{"compound": "BaGeNi2", "space_group": "P63/mmc, hexagonal", "system": "Si on the Ge site, 1 in 8", "method": "r²SCAN+SOC", "density of states within about 0.4 eV of the Fermi level [states/eV per atom]": 0.663}
{"compound": "MoPd6Zn", "space_group": "P4/mmm", "system": "neutral Mo vacancy, 32-atom cell", "method": "WC", "density of states within about 0.4 eV of the Fermi level [states/eV per atom]": 0.794}
{"compound": "AgCu2O4", "space_group": "C2/c, monoclinic", "system": "F on the O site, 1 in 16", "method": "vdW-DF2", "density of states within about 0.4 eV of the Fermi level [states/eV per atom]": 0.454}
{"compound": "Mg2P2Pd5", "space_group": "P4/mmm, tetragonal", "system": "Li on the Pd site (14-fold site), 1 in 20", "method": "DFT (r2SCAN)", "density of states within about 0.4 eV of the Fermi level [states/eV per atom]": 0.230}
{"compound": "Ir6CoGa5", "space_group": "Immm", "system": "neutral Ga vacancy (site 2 of 3), 24-atom cell", "method": "hybrid DFT (HSE06)", "density of states within about 0.4 eV of the Fermi level [states/eV per atom]": 0.195, "spin polarisation near the Fermi level [%]": 11.36, "net spin moment of the cell [μB]": 4.969, "largest spin moment on one atom [μB]": 2.313}
{"compound": "C4Ta3Ti5", "space_group": "Cm, monoclinic", "system": "neutral C monovacancy (next to 1 Ta and 5 Ti), 24-atom cell", "method": "mBEEF", "density of states within about 0.4 eV of the Fermi level [states/eV per atom]": 0.704}
{"compound": "MoO6V2", "space_group": "P42/mnm, tetragonal", "method": "v2-sregTM", "density of states within about 0.4 eV of the Fermi level [states/eV per atom]": 0.609}
{"compound": "Ag4Pt", "space_group": "R-3m, rhombohedral", "method": "TM", "density of states within about 0.4 eV of the Fermi level [states/eV per atom]": 0.334}
{"compound": "Cu11Sb3", "space_group": "Pm, monoclinic", "method": "DFT (r2SCAN)", "density of states within about 0.4 eV of the Fermi level [states/eV per atom]": 0.228}
{"compound": "As2GaIn", "space_group": "R-3m, rhombohedral", "system": "B on the Ga site, 1 in 7", "method": "DFT-PBEsol", "density of states within about 0.4 eV of the Fermi level [states/eV per atom]": 0.361}
{"compound": "Mg3Al13", "space_group": "Amm2", "system": "Cd substituting for Mg (next to 10 Al and 2 Mg), 1 in 6", "method": "mBEEF", "density of states within about 0.4 eV of the Fermi level [states/eV per atom]": 0.336}
{"compound": "Al4IrPt3Y2", "space_group": "P-4m2, tetragonal", "system": "In on the Al site (site 1 of 3), 1 in 16", "method": "hybrid DFT (HSE06)", "density of states within about 0.4 eV of the Fermi level [states/eV per atom]": 0.433}
{"compound": "Ca5SrZn6", "space_group": "C2/m, monoclinic", "system": "neutral Ca monovacancy (site 3 of 3), 36-atom cell", "method": "DFT (r2SCAN)", "density of states within about 0.4 eV of the Fermi level [states/eV per atom]": 0.703}
{"compound": "AlC2MgV4", "space_group": "P-6m2, hexagonal", "method": "hybrid DFT (HSE06)", "density of states within about 0.4 eV of the Fermi level [states/eV per atom]": 0.443}
{"compound": "HfMoRhZr", "space_group": "P4mm, tetragonal", "system": "Pd on the Rh site, 1 in 8", "method": "DFT (r2SCAN)", "density of states within about 0.4 eV of the Fermi level [states/eV per atom]": 0.744}
{"compound": "CScSnZr", "space_group": "P-6m2, hexagonal", "system": "P on the C site, 1 in 8", "method": "rMS-RPBEl", "density of states within about 0.4 eV of the Fermi level [states/eV per atom]": 0.343}
{"compound": "AgCuGa4", "space_group": "P4/mmm, tetragonal", "system": "Mg on the Ag site, 1 in 4", "method": "hybrid DFT (HSE06)", "density of states within about 0.4 eV of the Fermi level [states/eV per atom]": 0.261}
{"compound": "Mo5W3", "space_group": "Pmm2, orthorhombic", "system": "Cr on the Mo site (site 4 of 5), 5% Cr", "method": "DFT (r2SCAN)", "density of states within about 0.4 eV of the Fermi level [states/eV per atom]": 0.533}
{"compound": "TiFe4Zn", "space_group": "F-43m", "system": "neutral Fe vacancy, 24-atom cell", "method": "r²SCAN+rVV10", "remark": "doubtful", "density of states within about 0.4 eV of the Fermi level [states/eV per atom]": 0.695, "spin polarisation near the Fermi level [%]": -41.59, "net spin moment of the cell [μB]": 28.94, "largest spin moment on one atom [μB]": 2.613}
{"compound": "La2Cu4AlSn3", "space_group": "P-4m2", "system": "neutral Al-on-La antisite, 30-atom cell", "method": "optB88-vdW", "density of states within about 0.4 eV of the Fermi level [states/eV per atom]": 0.397}
{"compound": "In3Al6BC2", "space_group": "C2/m", "method": "hybrid DFT (HSE06)", "density of states within about 0.4 eV of the Fermi level [states/eV per atom]": 0.195}
{"compound": "Hf3TiIr12", "space_group": "P4/mmm", "system": "neutral Hf vacancy (site 2 of 2), 32-atom cell", "method": "DFT-PBEsol", "density of states within about 0.4 eV of the Fermi level [states/eV per atom]": 0.803}
{"compound": "Co3GeSi3", "space_group": "Cm, monoclinic", "method": "DFT (LDA)", "density of states within about 0.4 eV of the Fermi level [states/eV per atom]": 0.766}
{"compound": "BaGePd3", "space_group": "Imma, orthorhombic", "system": "Ag on the Pd site (site 2 of 2), 1 in 18", "method": "DFT-PBEsol", "density of states within about 0.4 eV of the Fermi level [states/eV per atom]": 0.422}